Calculated properties

## LiInSiTeSe3 (P1)
the study of doping limits (r2SCAN+rVV10, against HSE06's band edges) results
p-type doping limit above the VBM: 0.82 eV
n-type doping limit below the CBM: 1.00 eV
lesser of the p-type doping limit above EV and the n-type doping limit below EC: 0.82 eV

## TiV2Ru2 (I4/mmm), (114) surface
r²SCAN results
surface energy γ: 2.99 J/m2

## Nb2S (#194)
HSE results
theoretical band-gap energy: 0.00 eV

## Pb2Zr4Sc2C5 (#164), (0001) slab
r²SCAN results
vacuum work function: 4.83 eV

## Be2ZnCdTe4 (#4)
HSE results
theoretical smallest valence-to-conduction band separation at the same k-point: 2.72 eV

## NiNdGe3 (#107), (100) slab, ISPIN = 1
r²SCAN results
vacuum work function: 3.97 eV

## FeAl3 (P42/mnm)
r²SCAN results
bulk modulus: 121 GPa

## Ti3Ac2O9 (#164), (11-22) slab
r²SCAN results
surface energy γ: 1.04 J/m2

## Y6Ir2O (P21/c)
r²SCAN results
density: 7.31 g/cm^3
energy above the convex hull of competing phases: 28 meV/atom
cohesive energy of the solid: 5.87 eV per atom
N(EF): 0.76 per eV per atom

## ZrHfC (#156), (0001) slab
r²SCAN results
surface energy γ: 1.71 J/m2

## Pt3Ru3Ni (#62)
r²SCAN results
E_form: -0.02 eV per atom

## RhAl16Cu7Ag8S32 (#111)
r2SCANh results
density: 3.75 g/cm^3

## Ga3Ni4Y2 (#64), (011) slab, ISPIN = 1
r²SCAN results
surface energy γ: 1.52 J/m2

## Ti2Si2SbAs (P4mm)
r²SCAN results
theoretical band-gap energy: 0.00 eV

## Ca11KSb6 (#139)
r2SCAN+rVV10 results
density: 3.48 g/cm^3
energy above the convex hull of competing phases: 47 meV/atom
cohesive energy of the solid: 3.35 eV per atom

## ZnBe3Se4 (P3m1)
HSE results
theoretical band-gap energy: 3.50 eV